DFT results

According to HSE06 hybrid DFT, Cs2Ge2Se5 in P21/c, no. 14 has a formation energy from the elements of -0.82 eV per atom.
According to r2SCANh, Ga3AlTeSe3 in P3m1 has a computed smallest direct gap of 1.530 eV.
According to GAM, CeCo3B2 in P6/mmm has a DOS within ~0.2 eV of E_F of 0.759 states/eV per atom.
At the MS-PBEl level, Al2GaP2As in I4mm, no. 107 (+1.5% equibiaxial strain in (110)) shows an avg. in-plane stress (+ = tension) of 2.628 GPa.
According to MACE-MPA-0 (machine-learned potential), Ga3Al2As2Sb3 in I-4m2, no. 119 has a bulk modulus B_0 of 54 GPa.
According to HSE12s, LaHfSbO6 in P312, no. 149 (remark: doubtful) has a direction-averaged hole mass m_h (harmonic mean) of 2.927 m0.
According to MACE-MPA-0 (machine-learned potential), VPd7Ge2 in I4/mmm has a bulk modulus B_0 of 139 GPa.
At the BEEF-vdW level, C5As4 in R3c, no. 161 shows a computed band gap E_g of 2.25 eV.
According to optPBE-vdW, Li2InBS4 in I-4 has a formation energy from the elements of -0.99 eV per atom.
At the r2SCAN+rVV10 level, TaNbS4 in P2/m shows a DOS within ~0.2 eV of E_F of 0.536 states/eV per atom.
According to r2SCAN+D3(BJ), C4HN5 in P21/c, no. 14 has a shortest N nearest-neighbour distance of 1.023 Å and a longest N–neighbour distance in the first coordination sphere of 1.339 Å.
At the HSE06 hybrid DFT level, TaCu in Pm-3m, no. 221 shows an average volume per atom of 14.9 Å³ per atom.